C₁₆H₁₆N₂O₂S₂ (No. 15) was studied in r2SCAN+rVV10, where its electron density of states mass equals 7.3 m_e, its effective density of conduction states at 300 K equals 4.9e+20 per cm³, its distance to the next conduction band equals 0.00 eV, its hole mass equals 12 m_e, its hole density of states mass equals 16 m_e and its effective density of valence states at 300 K equals 1.6e+21 per cm³.
Within r2SCAN+U, Li₂CaMnCl₆ (No. 146) is found to have an electron density of states mass of 14 m_e, an effective density of conduction states at 300 K of 1.3e+21 per cm³, a distance to the next conduction band of its spin of 0.00 eV, a distance to the conduction bottom of the other spin of 0.44 eV, a hole mass of 9.6 m_e and a hole density of states mass of 11 m_e.
Cs2CuCdCl6 (I4/mmm) was studied in r2SCAN+rVV10, where its electron density of states mass equals 7.0 m_e, its effective density of conduction states at 300 K equals 4.6e+20 per cm³, its distance to the next conduction band of its spin equals 2.46 eV, its hole mass equals 1.1 m_e, its hole density of states mass equals 1.3 m_e and its effective density of valence states at 300 K equals 3.9e+19 per cm³.
Ba2LaTaO6 (R-3) was studied in r2SCAN, where its electron density of states mass equals 1.9 m_e, its effective density of conduction states at 300 K equals 6.4e+19 per cm³, its distance to the next conduction band equals 0.10 eV, its hole mass equals 3.0 m_e, its hole density of states mass equals 11 m_e and its effective density of valence states at 300 K equals 9e+20 per cm³.
Ba₃CaLa₂Cu₆O₁₃ (No. 8) was studied in r2SCAN, where its electron density of states mass equals 1.3 m_e, its effective density of conduction states at 300 K equals 3.7e+19 per cm³, its distance to the next conduction band of its spin equals 0.08 eV, its hole mass equals 0.55 m_e, its hole density of states mass equals 1.6 m_e and its effective density of valence states at 300 K equals 5.3e+19 per cm³.
In2HfI2Cl4 (C2/m) was studied in r2SCAN+rVV10, where its electron density of states mass equals 0.85 m_e, its effective density of conduction states at 300 K equals 2e+19 per cm³, its distance to the next conduction band equals 0.51 eV, its hole mass equals 0.63 m_e, its hole density of states mass equals 1.4 m_e and its effective density of valence states at 300 K equals 4.3e+19 per cm³.
Cs₃LiCo₂Br₈ (No. 164) was studied in r2SCAN+U+rVV10, where its electron density of states mass equals 9.4 m_e, its effective density of conduction states at 300 K equals 7.3e+20 per cm³, its distance to the next conduction band of its spin equals 0.05 eV, its hole mass equals 11 m_e, its hole density of states mass equals 7.1 m_e and its effective density of valence states at 300 K equals 4.8e+20 per cm³.
Within r2SCAN+rVV10, FrCuO (No. 63) is found to have an electron density of states mass of 1.4 m_e, an effective density of conduction states at 300 K of 4.3e+19 per cm³, a distance to the next conduction band of 0.19 eV, a hole mass of 0.81 m_e, a hole density of states mass of 2.1 m_e and an effective density of valence states at 300 K of 7.7e+19 per cm³.
Within r2SCAN, Na₅H₇S₄O₁₈ (No. 2) is found to have an electron density of states mass of 0.53 m_e, an effective density of conduction states at 300 K of 9.8e+18 per cm³, a distance to the next conduction band of 1.60 eV, a hole mass of 12 m_e, a hole density of states mass of 15 m_e and an effective density of valence states at 300 K of 1.5e+21 per cm³.
Within r2SCAN, Pb3GeO5 (P21) is found to have an electron density of states mass of 1.0 m_e, an effective density of conduction states at 300 K of 2.6e+19 per cm³, a distance to the next conduction band of 0.30 eV, a hole mass of 1.8 m_e, a hole density of states mass of 2.2 m_e and an effective density of valence states at 300 K of 8.3e+19 per cm³.
Within r2SCAN+rVV10, NdHoH₂Cl₄ (No. 187) is found to have an electron density of states mass of 6.8 m_e, an effective density of conduction states at 300 K of 4.5e+20 per cm³, a distance to the next conduction band of 0.00 eV, a hole mass of 4.3 m_e, a hole density of states mass of 4.9 m_e and an effective density of valence states at 300 K of 2.7e+20 per cm³.
Within r2SCAN, HgBeS₂ (No. 122) is found to have an electron density of states mass of 0.25 m_e, an effective density of conduction states at 300 K of 3.2e+18 per cm³, a distance to the next conduction band of 0.78 eV, a hole mass of 0.90 m_e, a hole density of states mass of 1.0 m_e and an effective density of valence states at 300 K of 2.5e+19 per cm³.
LiAlP₄O₁₂ (No. 60) was studied in r2SCAN, where its electron density of states mass equals 0.56 m_e, its effective density of conduction states at 300 K equals 1.1e+19 per cm³, its distance to the next conduction band equals 0.81 eV, its hole mass equals 8.0 m_e, its hole density of states mass equals 7.4 m_e and its effective density of valence states at 300 K equals 5.1e+20 per cm³.
Within r2SCAN, Rb₃EuV₂O₈ (No. 164) is found to have an electron density of states mass of 6.8 m_e, an effective density of conduction states at 300 K of 4.4e+20 per cm³, a distance to the next conduction band of its spin of 2.79 eV, a distance to the conduction bottom of the other spin of 2.90 eV, a hole mass of 11 m_e and a hole density of states mass of 11 m_e.
Cs₃KZn₂Br₈ (No. 164) was studied in r2SCAN+rVV10, where its electron density of states mass equals 0.36 m_e, its effective density of conduction states at 300 K equals 5.5e+18 per cm³, its distance to the next conduction band equals 0.87 eV, its hole mass equals 7.3 m_e, its hole density of states mass equals 7.4 m_e and its effective density of valence states at 300 K equals 5e+20 per cm³.
EuAg₂SiSe₄ (No. 23) was studied in r2SCAN+rVV10, where its electron density of states mass equals 0.24 m_e, its effective density of conduction states at 300 K equals 3e+18 per cm³, its distance to the next conduction band of its spin equals 0.26 eV, its hole mass equals 46 m_e, its hole density of states mass equals 8.2 m_e and its effective density of valence states at 300 K equals 5.8e+20 per cm³.
hashemite (BaCrO₄) was studied in r2SCAN, where its electron density of states mass equals 11 m_e, its effective density of conduction states at 300 K equals 9.3e+20 per cm³, its distance to the next conduction band equals 0.00 eV, its hole mass equals 5.1 m_e, its hole density of states mass equals 9.7 m_e and its effective density of valence states at 300 K equals 7.5e+20 per cm³.
Within r2SCAN+rVV10, HgP2 (P63/mmc) is found to have an electron density of states mass of 0.96 m_e, an effective density of conduction states at 300 K of 2.4e+19 per cm³, a distance to the next conduction band of 0.03 eV, a hole mass of 0.22 m_e, a hole density of states mass of 0.35 m_e and an effective density of valence states at 300 K of 5.2e+18 per cm³.
Within r2SCAN, CsV₃O₆(TeO₃)₂ (No. 173) is found to have an electron density of states mass of 25 m_e, an effective density of conduction states at 300 K of 3.1e+21 per cm³, a distance to the next conduction band of 0.00 eV, a hole mass of 5.5 m_e, a hole density of states mass of 16 m_e and an effective density of valence states at 300 K of 1.6e+21 per cm³.
Within r2SCAN+U, NaDyNiWO6 (P21) is found to have an electron density of states mass of 11 m_e, an effective density of conduction states at 300 K of 9.7e+20 per cm³, a distance to the next conduction band of its spin of 0.00 eV, a hole mass of 5.9 m_e, a hole density of states mass of 6.1 m_e and an effective density of valence states at 300 K of 3.8e+20 per cm³.
TlCaTeBr (No. 160) was studied in r2SCAN+rVV10, where its electron density of states mass equals 4.7 m_e, its effective density of conduction states at 300 K equals 2.6e+20 per cm³, its distance to the next conduction band equals 0.41 eV, its hole mass equals 0.69 m_e, its hole density of states mass equals 0.80 m_e and its effective density of valence states at 300 K equals 1.8e+19 per cm³.
Within r2SCAN+U, NaAgFeCl₄ (No. 24) is found to have an electron density of states mass of 24 m_e, an effective density of conduction states at 300 K of 2.9e+21 per cm³, a distance to the next conduction band of its spin of 0.00 eV, a hole mass of 4.7 m_e, a hole density of states mass of 4.1 m_e and an effective density of valence states at 300 K of 2.1e+20 per cm³.
Within r2SCAN+U, RbGdMnO3 (Cmcm) is found to have an electron density of states mass of 0.54 m_e, an effective density of conduction states at 300 K of 9.8e+18 per cm³, a distance to the next conduction band of its spin of 0.72 eV, a hole mass of 6.7 m_e, a hole density of states mass of 6.4 m_e and an effective density of valence states at 300 K of 4e+20 per cm³.
Ba₂DyBiO₆ (No. 225) was studied in r2SCAN, where its electron density of states mass equals 0.68 m_e, its effective density of conduction states at 300 K equals 1.4e+19 per cm³, its distance to the next conduction band equals 2.40 eV, its hole mass equals 2.2 m_e, its hole density of states mass equals 7.3 m_e and its effective density of valence states at 300 K equals 5e+20 per cm³.
Within r2SCAN+rVV10, CN₃SO₂F₃ (No. 14) is found to have an electron density of states mass of 10 m_e, an effective density of conduction states at 300 K of 8.4e+20 per cm³, a distance to the next conduction band of 0.00 eV, a hole mass of 13 m_e, a hole density of states mass of 12 m_e and an effective density of valence states at 300 K of 1.1e+21 per cm³.
Within r2SCAN+rVV10, C₇H₈O₂ (No. 14) is found to have an electron density of states mass of 12 m_e, an effective density of conduction states at 300 K of 1e+21 per cm³, a distance to the next conduction band of 0.00 eV, a hole mass of 3.4 m_e, a hole density of states mass of 4.0 m_e and an effective density of valence states at 300 K of 2e+20 per cm³.
Within r2SCAN+rVV10, Cs2SnGeI6 (Fm-3m) is found to have an electron density of states mass of 0.67 m_e, an effective density of conduction states at 300 K of 1.4e+19 per cm³, a distance to the next conduction band of 0.00 eV, a hole mass of 0.043 m_e, a hole density of states mass of 0.037 m_e and an effective density of valence states at 300 K of 1.8e+17 per cm³.
Within r2SCAN+U, CsBe₂UF₈ (No. 155) is found to have an electron density of states mass of 1.1 m_e, an effective density of conduction states at 300 K of 2.8e+19 per cm³, a distance to the next conduction band of its spin of 0.69 eV, a distance to the conduction bottom of the other spin of 0.13 eV, a hole density of states mass of 47 m_e and an effective density of valence states at 300 K of 8.2e+21 per cm³.
Ba3NiTa2O9 (P-3m1) was studied in r2SCAN+U, where its electron density of states mass equals 1.2 m_e, its effective density of conduction states at 300 K equals 3.1e+19 per cm³, its distance to the next conduction band of its spin equals 0.10 eV, its hole mass equals 1.3 m_e, its hole density of states mass equals 4.1 m_e and its effective density of valence states at 300 K equals 2.1e+20 per cm³.
Ba₃Bi₂O (No. 55) was studied in r2SCAN+rVV10, where its electron density of states mass equals 1.7 m_e, its effective density of conduction states at 300 K equals 5.3e+19 per cm³, its distance to the next conduction band equals 0.00 eV, its hole mass equals 0.64 m_e, its hole density of states mass equals 0.93 m_e and its effective density of valence states at 300 K equals 2.3e+19 per cm³.
Within r2SCAN+rVV10, Ag₃VSe₄ (No. 215) is found to have an electron density of states mass of 12 m_e, an effective density of conduction states at 300 K of 1e+21 per cm³, a distance to the next conduction band of 0.00 eV, a hole mass of 0.69 m_e, a hole density of states mass of 1.8 m_e and an effective density of valence states at 300 K of 6.3e+19 per cm³.
Within r2SCAN+U+rVV10, KCdFeCl₅ (No. 15) is found to have an electron density of states mass of 19 m_e, an effective density of conduction states at 300 K of 2.1e+21 per cm³, a distance to the next conduction band of its spin of 0.00 eV, a hole mass of 26 m_e, a hole density of states mass of 15 m_e and an effective density of valence states at 300 K of 1.5e+21 per cm³.